Calculated properties

Task: estimate the rev-vdW-DF2 result for SrBi₂Se₄ in #166.
Answer: magnetic moment 0.00 μB per atom

Task: estimate the derived from displacements and Berry phases for the dielectric response (r2SCAN) result for SrLaZnRuO₆ in #7.
Answer: lowest polar vibration 110 cm⁻¹

Q: What does HSE06+D3 give for AgCd₂AlTe₄ in #121?
A: The theoretical band gap is 1.97 eV.

Q: What does r2SCAN, with independent particles give for DyCo12B6 in R-3m?
A: The film's extinction coefficient k at 193 nm is 2.13 and the film's refractive index n at 193 nm is 1.83.

Task: estimate the DFT (r2SCAN) result for NaMoO3 in Pm-3m (remark: the magnetic order is undecided).
Answer: magnetic moment 0.03 μB per atom

Task: estimate the r2SCAN+rVV10 result for Bi₁₆Se₃ in #166.
Answer: magnetic moment 0.00 μB per atom

Task: estimate the DFT (r2SCAN) result for Sc2SnSb in R-3m.
Answer: formation energy -0.79 eV per atom

Q: What does DFT (r2SCAN) give for Ti₃Pb in #194?
A: The spin polarisation of the current, negative for the minority spin is 0.00 %, the lowest plasma frequency of any direction is 1.92 eV, the highest plasma frequency of any direction is 2.69 eV, the resistivity times mean free path is 23.6 10⁻¹⁶ Ω m², the resistivity times mean free path, along the best axis is 16.6 10⁻¹⁶ Ω m² and the resistivity times mean free path, along the worst axis is 29.8 10⁻¹⁶ Ω m².

Q: What does DFT (r2SCAN) give for the (301) surface of Ta3Be2 in P4/mbm?
A: The surface energy is 3.16 J/m².

Task: estimate the perturbation theory (r2SCAN) result for Mg3HgTe4 in R3m (temperature: 300, bands: hse06, carriers: electrons, doping: 19).
Answer: electronic permittivity, as AMSET was given it 6.4

Task: estimate the r2SCAN+rVV10 result for half-Heusler NbRuSb in #216.
Answer: formation energy -0.52 eV per atom

Q: What does r2SCAN+rVV10 give for the (110) surface of AgInS2 in Pna21?
A: The surface energy is 0.56 J/m².

Task: estimate the r2SCAN, for the best-conducting or the mean polarisation result for Ti4CuO2 in Cmcm (wavelength: 633, thickness: 10) (remark: above a zero of ε1 at 1.68 eV that is too damped to count).
Answer: energy of the lowest plasmon for the best-conducting or the mean polarisation 14.90 eV

Q: What does AMSET without the carriers' screening of phonons (r2SCAN's bands fitted to HSE06's, with spin-orbit coupling) give for Cu2CdSiSe4 in Pmn21?
A: The share of polar phonons in the pure crystal's scattering of electrons at 600 K is 94 %, the ratio of the best axis's peak power factor with electrons at 600 K by AMSET to the worst axis's at that doping is 1.3, the peak power factor with electrons at 600 K by AMSET along the best axis is 6.9 μW/(cm K²), the conductivity with 10¹⁹ electrons per cm³ at 600 K by AMSET is 225 S/cm and the mobility with 10¹⁹ electrons per cm³ at 600 K by AMSET is 141 cm²/(V s).

Task: estimate the hybrid DFT (HSE06) result for ZnIn₂GeP₄ in #121.
Answer: least vertical distance from the electrons' band to the next, near its edge, in HSE06, up to 5 eV 0.45 eV

Q: What does r2SCAN, with independent particles give for Pt₅AgP in #123?
A: The film's extinction coefficient k at 248 nm is 1.88 and the film's refractive index n at 248 nm is 1.77.

Task: estimate the Meep, on r2SCAN+rVV10 result for chalcopyrite copper indium ditelluride (gap: own, wavelength: 248, period: 100, width: 30, height: 150).
Answer: wire-grid extinction ratio at 248 nm 32.4 dB and wire-grid transmittance at 248 nm 45 %

Q: What does DFT (r2SCAN) give for Na2ZnRhO4 in P2/m (remark: without scattering by electrons or spins)?
A: The lattice thermal conductivity along a at 300 K by the Boltzmann equation in r2SCAN is 5.72 W/(m K), the lattice thermal conductivity along b at 300 K by the Boltzmann equation in r2SCAN is 9.62 W/(m K), the lattice thermal conductivity along c at 300 K by the Boltzmann equation in r2SCAN is 4.56 W/(m K), the mean lattice thermal conductivity with one isotope of each element at 300 K by the Boltzmann equation in r2SCAN is 6.63 W/(m K) and the lattice thermal conductivity in its best direction at 300 K by the Boltzmann equation in r2SCAN is 9.62 W/(m K).

Q: What does r2SCAN+rVV10 give for RbLa3Se4 in P63/mmc?
A: The theoretical band gap is 0.00 eV.

Q: What does DFT (r2SCAN) give for BaCu₂O₂ in #141?
A: The magnetic moment is 0.00 μB per atom.

Task: estimate the DFT (r2SCAN) result for the (103) calcium metastannate surface in #140 (remark: perhaps lowered by a distortion).
Answer: surface energy 1.38 J/m²

Q: What does Boltzmann equation in r2SCAN give for Ag2CdSiS4 in Pmn21?
A: The share of the lattice thermal conductivity that is tunnelling between modes at 300 K by the Boltzmann equation in r2SCAN is 19.78 %, the ratio of the best direction's lattice thermal conductivity to the worst's at 300 K by the Boltzmann equation in r2SCAN is 1.29, the lattice thermal conductivity in its worst direction at 300 K by the Boltzmann equation in r2SCAN is 0.62 W/(m K), the mean width of the phonons, as a share of their frequency, at 300 K by the Boltzmann equation in r2SCAN is 4.90 % and the mean lattice thermal conductivity at 300 K by the Boltzmann equation in r2SCAN is 0.73 W/(m K).

Q: What does r2SCAN+rVV10 give for SrGa2Te4 in Cccm?
A: The magnetic moment is 0.00 μB per atom.

Q: What does strained cells' levels (r2SCAN, without spin-orbit coupling) give for zirconium(II) iodide in #160?
A: The holes' deformation potential is 0.7 eV.